DFT results

Q: What does HSE give for Hf on Ga's site next to interstitial O in β-Ga2O3 (C2/m) (charge 0, spin 1/2, on the Ga site with 6 O at a mean 2.00 Å, about C1 symmetry, nucleus: O with 3 Ga at 1.81 to 1.96 Å, 4.41 Å from the atom with the most spin) (remark: this charge is never the stable one)?
A: The ¹⁷O isotropic hyperfine coupling constant is -13.6 MHz, the ¹⁷O dipolar hyperfine coupling T (A∥ = a_iso + 2T) is -4.33 MHz, the e²qQ/h for ¹⁷O is 6.50 MHz, the electric field gradient asymmetry parameter is 0.19, the site spin magnetisation (Voronoi-cell integration) is 0.024 electrons and the PAW-sphere s spin population of the atom is 0.002 electrons.

Q: What does PBEsol on HSE06 geometries give for a H interstitial complexed with Al at the Si position in tetragonal HfSiO4 (I4_1/amd) (charge -1, spin 1/2, about C1 symmetry, nucleus: O with 1 Al at 1.75 Å, 1 H at 1.90 Å and 2 Hf at 2.04 to 2.20 Å, 1.9 Å from the atom with the most spin) (remark: this charge is never the stable one)?
A: The ¹⁷O isotropic hyperfine coupling constant is -54.3 MHz, the ¹⁷O dipolar hyperfine coupling T (A∥ = a_iso + 2T) is -19.7 MHz, the e²qQ/h for ¹⁷O is 0.72 MHz and the site spin magnetisation (Voronoi-cell integration) is 0.120 electrons.

Q: What does r²SCAN on HSE06 geometries give for Nb at the Zr position complexed with N at the O position in monoclinic ZrO2 (P2_1/c) (charge +1, spin 1/2, on the O site with 3 Zr at a mean 2.09 Å, about C1 symmetry, nucleus: O with 3 Zr at 2.06 to 2.15 Å, 2.82 Å from the atom with the most spin) (remark: this charge is never the stable one; in a test radical the isotropic part was over 25% off the all-electron value)?
A: The ¹⁷O isotropic hyperfine coupling constant is -6.60 MHz and the ¹⁷O dipolar hyperfine coupling T (A∥ = a_iso + 2T) is -4.40 MHz.

Task: estimate the DD-PBE0 on HSE06 geometries result for a Na interstitial complexed with Sn at the Si position in α-quartz SiO2 (charge 0, spin 1/2, about C1 symmetry, nucleus: O with 1 Si at 1.59 Å, 1 Sn at 2.03 Å and 1 Na at 2.34 Å, 2.03 Å from the atom with the most spin).
Answer: ¹⁷O isotropic hyperfine coupling constant -12.5 MHz, ¹⁷O dipolar hyperfine coupling T (A∥ = a_iso + 2T) -3.36 MHz, e²qQ/h for ¹⁷O -4.63 MHz and site spin magnetisation (Voronoi-cell integration) 0.018 electrons

Task: estimate the HSE result for Si at the Al position complexed with Si at the Al position in theta-Al2O3 (C2/m) (charge +1, spin 1/2, on the Al site with 4 O at a mean 1.77 Å and the Al site with 4 O at a mean 1.77 Å, about Cs symmetry, nucleus: O with 2 Si at 1.73 Å and 1 Al at 1.88 Å, 1.73 Å from the atom with the most spin) (remark: this charge is never the stable one).
Answer: ¹⁷O isotropic hyperfine coupling constant -175 MHz, ¹⁷O dipolar hyperfine coupling T (A∥ = a_iso + 2T) -18.7 MHz, e²qQ/h for ¹⁷O 4.94 MHz, electric field gradient asymmetry parameter 0.27, site spin magnetisation (Voronoi-cell integration) 0.126 electrons and PAW-sphere s spin population of the atom 0.018 electrons

Task: estimate the r²SCAN on HSE06 geometries result for Cr at the Ti position in anatase TiO2 (charge +1, spin 1/2, about Cs symmetry, nucleus: O with 1 Cr at 1.90 Å and 2 Ti at 1.96 to 1.98 Å, 1.9 Å from the atom with the most spin, mean of 2 alike) (remark: in a test radical the isotropic part was over 25% off the all-electron value).
Answer: ¹⁷O isotropic hyperfine coupling constant -0.88 MHz and ¹⁷O dipolar hyperfine coupling T (A∥ = a_iso + 2T) -5.39 MHz

Task: estimate the PBEsol on HSE06 geometries result for a F interstitial complexed with Nb at the Hf position in monoclinic HfO2 (P2_1/c) (charge -1, spin 1/2, about C1 symmetry, nucleus: O with 2 Hf at 2.04 to 2.05 Å and 1 Nb at 2.09 Å, 2.09 Å from the atom with the most spin).
Answer: ¹⁷O isotropic hyperfine coupling constant 2.12 MHz, ¹⁷O dipolar hyperfine coupling T (A∥ = a_iso + 2T) -3.49 MHz and site spin magnetisation (Voronoi-cell integration) 0.033 electrons

Task: estimate the PBEsol on HSE06 geometries result for Ga on Hf's site next to Y on Zr's site in HfZrO4 (Pc) (polar orthorhombic phase, Hf and Zr in alternate (001) planes, charge -1, spin 1/2, about C1 symmetry, nucleus: O with 2 Hf at 2.03 to 2.23 Å and 1 Zr at 2.18 Å, 2.51 Å from the atom with the most spin) (remark: this charge is never the stable one).
Answer: ¹⁷O isotropic hyperfine coupling constant -14.3 MHz, ¹⁷O dipolar hyperfine coupling T (A∥ = a_iso + 2T) -25.1 MHz and site spin magnetisation (Voronoi-cell integration) 0.160 electrons

Q: What does PBEsol on HSE06 geometries give for Cr at the Ti position in antiferrodistortive SrTiO3 (charge 0, spin 1, about C1 symmetry, nucleus: O with 1 Cr at 1.81 Å, 1 Ti at 2.12 Å and 2 Sr at 2.63 to 2.67 Å, 1.81 Å from the atom with the most spin) (remark: some of the distortion may be the host's own)?
A: The ¹⁷O isotropic hyperfine coupling constant is 1.83 MHz, the ¹⁷O dipolar hyperfine coupling T (A∥ = a_iso + 2T) is -6.54 MHz and the site spin magnetisation (Voronoi-cell integration) is 0.017 electrons.

Task: estimate the r²SCAN on HSE06 geometries result for a missing Zn atom complexed with S at the O position in B4 ZnO (charge +1, spin 1/2, about C1 symmetry, nucleus: O with 4 Zn at 1.92 to 1.99 Å, 3.15 Å from the atom with the most spin) (remark: in a test radical the isotropic part was over 25% off the all-electron value).
Answer: ¹⁷O isotropic hyperfine coupling constant -7.25 MHz and ¹⁷O dipolar hyperfine coupling T (A∥ = a_iso + 2T) -3.79 MHz

Q: What does HSE give for Cr at the La position in A-type La2O3 (charge +1, spin 1, about C3v symmetry, nucleus: O with 1 Cr at 1.77 Å and 3 La at 2.62 to 2.69 Å, 1.77 Å from the atom with the most spin, mean of 3 alike)?
A: The ¹⁷O isotropic hyperfine coupling constant is 1.33 MHz, the ¹⁷O dipolar hyperfine coupling T (A∥ = a_iso + 2T) is -6.28 MHz, the e²qQ/h for ¹⁷O is -2.51 MHz, the electric field gradient asymmetry parameter is 0.76, the site spin magnetisation (Voronoi-cell integration) is 0.013 electrons and the PAW-sphere s spin population of the atom is -0.001 electrons.

Q: What does PBEsol on HSE06 geometries give for an O interstitial complexed with a substitutional S impurity in Ge-I (at the measured lattice, charge +1, spin 1/2, about C1 symmetry, nucleus: O with 2 Ge at 1.76 to 1.80 Å, part of the defect, 3.68 Å from the atom with the most spin)?
A: The ¹⁷O isotropic hyperfine coupling constant is -2.78 MHz, the ¹⁷O dipolar hyperfine coupling T (A∥ = a_iso + 2T) is -0.59 MHz, the e²qQ/h for ¹⁷O is -6.53 MHz and the site spin magnetisation (Voronoi-cell integration) is 0.006 electrons.